DFT results

initially bare amorphous HfO2, after replacing 2.5 O per nm² by 2 F each, 1.20 nm² cell by HSE06//r²SCAN+rVV10 (remark: a rebuilt layer, which a real surface needn't reach; one patch of a glass that a learned potential made) => highest occupied state of the slab's upper half relative to the vacuum level -7.88 eV, conduction band minimum of the slab's upper half relative to vacuum -2.42 eV
clean InP(110) surface after uptake of 8.2 H atoms/nm², in-plane supercell area: 1.47 nm2 by HSE06//r²SCAN+rVV10 (remark: r2SCAN+rVV10 missed its lab check on level shifts) => highest occupied state of the slab's upper half relative to the vacuum level -5.51 eV, conduction band minimum of the slab's upper half relative to vacuum -3.46 eV
otherwise bare amorphous Al₂O₃ slab carrying 7.2 adsorbed HCl per nm², in-plane supercell area: 1.11 nm2 by HSE06//r²SCAN+rVV10 (remark: a rebuilt layer, which a real surface needn't reach; one patch of a glass that a learned potential made) => highest occupied state of the slab's upper half relative to the vacuum level -9.21 eV, conduction band minimum of the slab's upper half relative to vacuum -3.75 eV
initially bare Si0.5Ge0.5(100), with buckled dimers (p(2×2)), after adsorbing 1.6 HCl per nm², 1.23 nm² cell by r²SCAN+rVV10 (remark: one random arrangement of the alloy; this method missed its lab check on level shifts) => highest occupied state of the slab's upper half relative to the vacuum level -5.46 eV, conduction band minimum of the slab's upper half relative to vacuum -4.91 eV
a rearranged form of amorphous SiO2 with free OH, after adsorbing 2.8 HCl per nm², 1.45 nm² cell by r²SCAN+rVV10 (remark: a rebuilt layer, which a real surface needn't reach; one patch of a glass that a learned potential made) => highest occupied state of the slab's upper half relative to the vacuum level -8.35 eV, conduction band minimum of the slab's upper half relative to vacuum -2.29 eV
4H-SiC(0001), with one H on each top Si atom, after adsorbing 2.0 HF per nm², in-plane supercell area: 0.98 nm2 by HSE06//r²SCAN+rVV10 (remark: a rebuilt layer, which a real surface needn't reach; on the hexagonally stacked one of this polytype's two terraces; r2SCAN+rVV10 missed its lab check on level shifts) => highest occupied state of the slab's upper half relative to the vacuum level -7.07 eV, conduction band minimum of the slab's upper half relative to vacuum -3.40 eV
fluorinated monoclinic ZrO₂(001), with 7.5 bridging F per nm², after adsorbing 1.9 HF per nm², in-plane supercell area: 1.07 nm2 by r²SCAN+rVV10 => highest occupied state of the slab's upper half relative to the vacuum level -8.52 eV, conduction band minimum of the slab's upper half relative to vacuum -4.02 eV
initially bare AlN(101̄0) surface at HF coverage of 1.1 nm⁻², in-plane supercell area: 0.93 nm2 by r²SCAN+rVV10 => highest occupied state of the slab's upper half relative to the vacuum level -6.16 eV, conduction band minimum of the slab's upper half relative to vacuum -2.80 eV
initially bare MgO(100), after adsorbing 8.5 HF per nm², 1.41 nm² cell by r²SCAN+rVV10 (remark: a rebuilt layer, which a real surface needn't reach) => highest occupied state of the slab's upper half relative to the vacuum level -5.61 eV, conduction band minimum of the slab's upper half relative to vacuum -0.82 eV
a rearranged form of amorphous InGaZnO4 with OH, after adsorbing 6.9 HF per nm², 1.16 nm² cell by r²SCAN+rVV10 (remark: a rebuilt layer, which a real surface needn't reach; one patch of a glass that a learned potential made) => highest occupied state of the slab's upper half relative to the vacuum level -7.11 eV, conduction band minimum of the slab's upper half relative to vacuum -4.66 eV
hydroxylated β-Ga2O3(010), with 5.8 terminal OH and 5.8 bridging OH per nm², after adsorbing 4.4 HF per nm², 1.37 nm² cell by HSE06//r²SCAN+rVV10 => highest occupied state of the slab's upper half relative to the vacuum level -7.86 eV, conduction band minimum of the slab's upper half relative to vacuum -3.14 eV
NH₂/NH-terminated a-Si₃N₄ with 0.9 HCl/nm² adsorbed (rearranged structure), in-plane supercell area: 1.16 nm2 by r²SCAN+rVV10 (remark: a rebuilt layer, which a real surface needn't reach; one patch of a glass that a learned potential made) => highest occupied state of the slab's upper half relative to the vacuum level -4.96 eV, conduction band minimum of the slab's upper half relative to vacuum -0.87 eV
Si(100)-(2×1) slab, one OH plus one H per dimer, every OH on the same row side, in-plane supercell area: 1.18 nm2 by r²SCAN+rVV10 => highest occupied state of the slab's upper half relative to the vacuum level -4.90 eV, conduction band minimum of the slab's upper half relative to vacuum -3.56 eV
HCl adsorbed at 2.3 nm⁻² on hydroxylated bixbyite In₂O₃(111) bearing 3.4 bridge-bonded OH per nm², in-plane supercell area: 1.78 nm2 by r²SCAN+rVV10 (remark: a rebuilt layer, which a real surface needn't reach) => highest occupied state of the slab's upper half relative to the vacuum level -6.84 eV, conduction band minimum of the slab's upper half relative to vacuum -4.91 eV
bare anatase TiO₂ (101) slab, in-plane supercell area: 1.16 nm2 by r²SCAN+rVV10 => highest occupied state of the slab's upper half relative to the vacuum level -7.74 eV, conduction band minimum of the slab's upper half relative to vacuum -5.00 eV